Computed values

1. tetragonal cadmium oxide (CdO) (P42/mnm, no. 136): r2SCAN meta-GGA lattice constant a 6.089 Å, lattice constant c 3.663 Å
2. hexagonal boron nitride (BN) (P-6m2, no. 187), two-dimensional (2D) nanosheet, 1 layer: r2SCAN meta-GGA electron affinity 0.82 eV; vs measured: BN (cubic, F-43m): electron affinity = -0.3 eV
3. orthorhombic As4S4TeSe (Imm2, no. 44): r²SCAN+D3(BJ) mean electron effective mass 0.73 m_e
4. Pb2SeS, sheet: r2SCAN meta-GGA hole mass (harmonic mean over directions) 0.171 m_e
5. tetragonal Li4RhH4 (I4/m, no. 87), neutral H vacancy, 36-atom cell: GGA-PBEsol mean outward shift of the defect site's first shell of neighbours 0.074 Å, largest shift of a host atom 0.120 Å
6. tetragonal chromium niobate (CrNbO4) (I-4m2, no. 119), (100) surface, 7.7 Å film: GGA-PBEsol net magnetic moment 0.50 μB/atom
7. orthorhombic Ag3Sb (Pmmn, no. 59): r²SCAN+D4 density of states within about 0.2 eV of the Fermi level 0.208 states/eV per atom
8. rhombohedral HfSiC2 (R3m, no. 160), (11-20) surface, 9.8 Å film: GLLB-SC calculated smallest direct gap 2.057 eV
9. monoclinic hafnium diselenide (HfSe2) (P21/c, no. 14): GGA-PBEsol volume 22.3 Å³/atom
10. monoclinic OsRuAl4 (C2/m, no. 12), (100) surface, 12.5 Å film: GGA-PBEsol mean distance to the nearest neighbour 2.580 Å, distance between the film's outermost nuclei 10.96 Å, shortest distance between two atoms 2.571 Å
11. tetragonal Co2PdNi2 (I4mm, no. 107), (110) surface, 3.5 Å film: r2SCAN meta-GGA (remark: doubtful: it includes the strain energy of another functional's geometry) surface energy 2.13 J/m2
12. cubic HfZrW4 (F-43m, no. 216), Ta substituting for W, 1 in 16: r2SCAN meta-GGA density of states within about 0.4 eV of the Fermi level 0.466 states/eV per atom
13. KAlF4 (I-4m2), Pb substituting for K, 1 in 8: GGA-PBE substitution energy 4.50 eV
14. orthorhombic TiV2WO10 (Pmn21, no. 31): PET-OMat-S (machine-learned potential) volume 16.2 Å³/atom
15. hexagonal BiCu (P63/mmc, no. 194), neutral Cu on the Bi site, 32-atom cell, Bi-rich: GGA-PBE (remark: doubtful) formation energy 0.64 eV
16. orthorhombic Sr2CrO4Cl (Pbcm, no. 57), neutral interstitial C, 32-atom cell: r2SCAN meta-GGA (remark: doubtful) largest spin moment on one atom 1.333 μB